aqueous-phase reaction [SiF3(BH3)]⁻ + CH3C(O)OOH → [SiF3(OBH3)]⁻ + CH3COOH, undissociated molecules at 1 mol/L in pure water, no explicit solvent by LC-ωPBE-D3(BJ)/SMD//B3LYP-D4 (remark: checked against only a few measurements) → Gibbs energy of reaction at 25 °C -443.9 kJ/mol
aqueous-phase reaction between H2O2 and SiH2(OH)2 forming H2O and SiH(OH)3, undissociated molecules at 1 mol/L in pure water, no explicit solvent by DLPNO-CCSD(T)/CBS//B3LYP-D4 plus ωB97M-V/SMD solvation (remark: checked against only a few measurements) → Gibbs energy of reaction at 25 °C -460.8 kJ/mol
the aqueous reaction H2O + Zn(OH)(TeH)(H2O)2 → Zn(OH)2(H2O)2 + TeH2, undissociated molecules at 1 mol/L in pure water, no explicit solvent by LC-ωPBE-D3(BJ)/SMD//B3LYP-D4 (remark: checked against only a few measurements) → Gibbs energy of reaction at 25 °C 72.6 kJ/mol
aqueous reaction H2O + C2H8O2Si2 (SMILES O[Si]1(O)C[SiH2]C1) → Si(OH)3(CH2SiH2CH3), undissociated molecules at 1 mol/L in pure water, no explicit solvent by r²SCAN-D4/SMD//B3LYP-D4 (remark: checked against only a few measurements) → Gibbs energy of reaction at 25 °C -154.5 kJ/mol
aqueous-phase reaction between Si(OH)(NH2)2(OSiH3) and H2O2 forming Si(OH)(NH2)2(OOH) and SiH3(OH), undissociated molecules at 1 mol/L in pure water, no explicit solvent by r²SCAN-D4/SMD//B3LYP-D4 (remark: checked against only a few measurements) → Gibbs energy of reaction at 25 °C 21.8 kJ/mol
aqueous reaction H2O + C6H8O3Si (SMILES O[Si](O)(O)c1ccccc1) → Si(OH)4 + C6H6 (SMILES c1ccccc1), undissociated molecules at 1 mol/L in pure water, no explicit solvent by PBE0-D3(BJ)/SMD//B3LYP-D4 (remark: checked against only a few measurements) → Gibbs energy of reaction at 25 °C -103.7 kJ/mol
transformation of SiF(OH)2(CH3) plus H3PO4 into CH4 plus SiF(OH)2(OP(O)(OH)2) under aqueous conditions, undissociated molecules at 1 mol/L in pure water, no explicit solvent by PBE0-D3(BJ)/SMD//B3LYP-D4 (remark: checked against only a few measurements) → Gibbs energy of reaction at 25 °C -75.7 kJ/mol
the aqueous reaction H2O2 + SiF2(OH)2 → H2O + SiF2(OH)(OOH), undissociated molecules at 1 mol/L in pure water, no explicit solvent by ωB97M-V/SMD//B3LYP-D4 (remark: checked against only a few measurements) → Gibbs energy of reaction at 25 °C 35.2 kJ/mol, electronic energy of reaction 23.4 kJ/mol
aqueous-phase reaction between S(O)2(OH)(OOH) and GeH(OH)(GeH3)2 forming H2SO4 and GeH(OH)(GeH3)(OGeH3), undissociated molecules at 1 mol/L in pure water, no explicit solvent by r²SCAN-D4/SMD//B3LYP-D4 (remark: checked against only a few measurements) → Gibbs energy of reaction at 25 °C -375.3 kJ/mol
aqueous-phase reaction between SiF3(SiH2CH3) and H2O forming SiH3(CH3) and SiF3(OH), undissociated molecules at 1 mol/L in pure water, no explicit solvent by LC-ωPBE-D3(BJ)/SMD//B3LYP-D4 (remark: checked against only a few measurements) → Gibbs energy of reaction at 25 °C -104.7 kJ/mol
reaction CH3C(O)OOH(aq) + Si(OH)3(Si(GeH3)(SiH3)2)(aq) → CH3COOH(aq) + Si(OH)3(OSi(GeH3)(SiH3)2)(aq), undissociated molecules at 1 mol/L in pure water, no explicit solvent by ωB97M-V/C-PCM//B3LYP-D4 (remark: checked against only a few measurements) → Gibbs energy of reaction at 25 °C -513.2 kJ/mol
the aqueous reaction CH3C(O)OOH + SiH3(CH3) → CH3COOH + SiH2(OH)(CH3), undissociated molecules at 1 mol/L in pure water, no explicit solvent by r²SCAN-D4/SMD//B3LYP-D4 (remark: checked against only a few measurements) → Gibbs energy of reaction at 25 °C -413.1 kJ/mol
reaction Si(OH)(NH2)2(N(SiH3)2) + H2O2 → Si(OH)(NH2)2(OOH) + SiH3(NHSiH3) in aqueous solution, undissociated molecules at 1 mol/L in pure water, no explicit solvent by ωB97M-V/C-PCM//B3LYP-D4 (remark: checked against only a few measurements) → Gibbs energy of reaction at 25 °C -23.2 kJ/mol
the aqueous reaction Si(NH2)3(OSiF3) + H3PO4 → Si(OH)(NH2)3 + SiF3(OP(O)(OH)2), undissociated molecules at 1 mol/L in pure water, no explicit solvent by ωB97M-V/SMD//B3LYP-D4 (remark: checked against only a few measurements) → Gibbs energy of reaction at 25 °C 34.4 kJ/mol, electronic energy of reaction 35.5 kJ/mol
aqueous-phase reaction between SiH(CH3)3 and H2O forming Si(OH)(CH3)3 and H2, undissociated molecules at 1 mol/L in pure water, no explicit solvent by DLPNO-CCSD(T)/CBS//B3LYP-D4 plus ωB97M-V/SMD solvation (remark: checked against only a few measurements) → Gibbs energy of reaction at 25 °C -76.2 kJ/mol
aqueous-phase reaction between H2O2 and Ti(OH)3(NHTiF3) forming TiF3(OOH) and Ti(OH)3(NH2), undissociated molecules at 1 mol/L in pure water, no explicit solvent by ωB97M-V/SMD//B3LYP-D4 (remark: checked against only a few measurements) → Gibbs energy of reaction at 25 °C -83.3 kJ/mol, electronic energy of reaction -94.9 kJ/mol
aqueous-phase reaction between HF and Cd(OH)(TeH)(H2O)2 forming CdF(OH)(H2O)2 and TeH2, undissociated molecules at 1 mol/L in pure water, no explicit solvent by PBE0-D3(BJ)/SMD//B3LYP-D4 (remark: checked against only a few measurements; the continuum hydrates HF too weakly) → Gibbs energy of reaction at 25 °C 66.8 kJ/mol
aqueous-phase reaction between H2O2 and ZrF3(NH2) forming NH3 and ZrF3(OOH), undissociated molecules at 1 mol/L in pure water, no explicit solvent by PBE0-D3(BJ)/SMD//B3LYP-D4 (remark: checked against only a few measurements) → Gibbs energy of reaction at 25 °C -69.2 kJ/mol
the aqueous reaction H3PO4 + Si(OH)2(CH2OH)(OSiH3) → Si(OH)2(CH2OH)(OP(O)(OH)2) + SiH3(OH), undissociated molecules at 1 mol/L in pure water, no explicit solvent by r²SCAN-D4/SMD//B3LYP-D4 (remark: checked against only a few measurements) → Gibbs energy of reaction at 25 °C -2.8 kJ/mol
the aqueous reaction H3PO4 + Hf(OH)3(OHfF3) → P(O)(OH)2(OHfF3) + Hf(OH)4, undissociated molecules at 1 mol/L in pure water, no explicit solvent by ωB97M-V/SMD//B3LYP-D4 (remark: checked against only a few measurements) → Gibbs energy of reaction at 25 °C 1.5 kJ/mol, electronic energy of reaction 4.1 kJ/mol
aqueous-phase reaction between SiF3(SiH2F) and H2O forming SiH3F and SiF3(OH), undissociated molecules at 1 mol/L in pure water, no explicit solvent by ωB97M-V/SMD//B3LYP-D4 (remark: checked against only a few measurements) → Gibbs energy of reaction at 25 °C -136.6 kJ/mol, electronic energy of reaction -120.9 kJ/mol
aqueous-phase reaction between CH3C(O)OOH and Si(OH)3(SiH2SiH3) forming CH3COOH and Si(OH)3(OSiH2SiH3), undissociated molecules at 1 mol/L in pure water, no explicit solvent by ωB97M-V/SMD//B3LYP-D4 (remark: checked against only a few measurements) → Gibbs energy of reaction at 25 °C -537.2 kJ/mol, electronic energy of reaction -547.0 kJ/mol
aqueous-phase reaction between HF and Ge(GeH3)3(OGeH3) forming GeF(GeH3)2(OGeH3) and GeH4, undissociated molecules at 1 mol/L in pure water, no explicit solvent by ωB97M-V/SMD//B3LYP-D4 (remark: checked against only a few measurements; the continuum hydrates HF too weakly) → Gibbs energy of reaction at 25 °C -48.7 kJ/mol, electronic energy of reaction -35.2 kJ/mol
aqueous reaction C2H12O4Si4 (SMILES C[Si]1(C)O[SiH2]O[SiH2]O[SiH2]O1) + HF → SiF(CH3)2(OSiH2OSiH2OSiH2OH), undissociated molecules at 1 mol/L in pure water, no explicit solvent by ωB97M-V/C-PCM//B3LYP-D4 (remark: checked against only a few measurements) → Gibbs energy of reaction at 25 °C -3.7 kJ/mol
aqueous-phase reaction between H2O2 and Al(OH)2(AsH2)(H2O) forming H2O and Al(OH)2(OAsH2)(H2O), undissociated molecules at 1 mol/L in pure water, no explicit solvent by DLPNO-CCSD(T)/CBS//B3LYP-D4 plus ωB97M-V/SMD solvation (remark: checked against only a few measurements) → Gibbs energy of reaction at 25 °C -399.8 kJ/mol
the aqueous reaction Si(OH)3(OP(O)(OH)2) + H2O2 → H3PO4 + Si(OH)3(OOH), undissociated molecules at 1 mol/L in pure water, no explicit solvent by r²SCAN-D4/SMD//B3LYP-D4 (remark: checked against only a few measurements) → Gibbs energy of reaction at 25 °C 13.4 kJ/mol
aqueous-phase reaction between NH2OH and SiH3(GeH3) forming SiH3(ONH2) and GeH4, undissociated molecules at 1 mol/L in pure water, no explicit solvent by DLPNO-CCSD(T)/CBS//B3LYP-D4 plus ωB97M-V/SMD solvation (remark: checked against only a few measurements) → Gibbs energy of reaction at 25 °C -55.9 kJ/mol
the aqueous reaction H2O2 + H6O5Si3 (SMILES O[Si]1(O)O[SiH2]O[SiH2]O1) → Si(OH)2(OOH)(OSiH2OSiH2OH), undissociated molecules at 1 mol/L in pure water, no explicit solvent by LC-ωPBE-D3(BJ)/SMD//B3LYP-D4 (remark: checked against only a few measurements) → Gibbs energy of reaction at 25 °C 41.5 kJ/mol
aqueous-phase reaction between HOCl and SiH(OH)2(GeH3) forming HCl and SiH(OH)2(OGeH3), undissociated molecules at 1 mol/L in pure water, no explicit solvent by PBE0-D3(BJ)/SMD//B3LYP-D4 (remark: checked against only a few measurements) → Gibbs energy of reaction at 25 °C -370.1 kJ/mol
aqueous-phase reaction between HOCl and SiH(OH)2(SiH3) forming HCl and SiH(OH)2(OSiH3), undissociated molecules at 1 mol/L in pure water, no explicit solvent by LC-ωPBE-D3(BJ)/SMD//B3LYP-D4 (remark: checked against only a few measurements) → Gibbs energy of reaction at 25 °C -456.1 kJ/mol
aqueous-phase reaction between SiH(CH3)2(OSiH3) and HF forming SiHF(CH3)2 and SiH3(OH), undissociated molecules at 1 mol/L in pure water, no explicit solvent by PBE0-D3(BJ)/SMD//B3LYP-D4 (remark: checked against only a few measurements; the continuum hydrates HF too weakly) → Gibbs energy of reaction at 25 °C -31.1 kJ/mol